DFT results

Formula	Symmetry	Case	Theory	Remark	Result
aqueous oxidation of the Ge-H bond of GeH(SiH3)2-H (a SiGe cluster model) by H2O2 with HCl	-	3 more explicit waters, c(etchant) = 1 mol/L, etchant preassembled, oxidation in one step	PBE0-D3(BJ)/SMD//B3LYP-D4	this method missed its lab check; the change with temperature is unreliable; B3LYP-D4 and ωB97M-V disagree, so the saddle may be misplaced; ωB97M-V's barriers for Ge and SiGe are far above those from measured etch rates	log10 of the pseudo-first-order Eyring rate constant per bond in s⁻¹ at 80 °C and 1 mol/L preassociated etchant -4.3
diamond (C)	-	Ge on a lattice site complexed with Mg on a lattice site, charge +1, spin 1/2, about Cs symmetry, nucleus: C with 4 C at 1.48 to 1.57 Å, 1.48 Å from the atom with the most spin, mean of 2 alike	r2SCAN on HSE06 geometries	-	∫(ρ↑ − ρ↓) dV over the atom's Voronoi cell 0.007 electrons
zinc-blende ZnS	#216	Al atom occupying a Zn lattice site, charge +1, atom: Zn with 4 S at 2.32 to 2.40 Å, 3.8 Å from the defect	HSE06 ΔSCF on r2SCAN geometries	such values missed their lab check, which had only other elements	ΔEB(Zn 2p) relative to the perfect crystal 0.46 eV
β-Si3N4 (10-10) slab, initially bare and then modified by exchanging 2 N for 3 O (3.0 per nm²)	-	recoil ejection of Si from the surface, 0 K, 1.32 nm² cell, one trajectory: Si kicked outward along the normal with 22.08 eV, 1 Si-N and 3 Si-O bonds to the surface, 1.04 Å below the topmost atom	r2SCAN molecular dynamics	-	force pulling the Si atom back toward the surface at 4.48 fs 10.30 eV/Å; force pulling the Si atom back toward the surface at 9.55 fs 3.40 eV/Å; force pulling the Si atom back toward the surface at 14.19 fs 3.09 eV/Å; force pulling the Si atom back toward the surface at 20.14 fs 4.45 eV/Å; force pulling the Si atom back toward the surface at 26.73 fs 5.77 eV/Å; force pulling the Si atom back toward the surface at 33.18 fs 5.12 eV/Å